Simulation summary

crystal, theory, Eb [eV], memory window [V], base-10 logarithm of the retention time t_ret in s, log10 of the erase time in seconds
three-coordinate oxygen vacancy neighboring tin and strontium in a 5 nm HfO₂ film with a 2.6 nm SiO₂ underlayer, "r2SCAN (Freysoldt)", 2.80, 4.47, 5.73, -0.582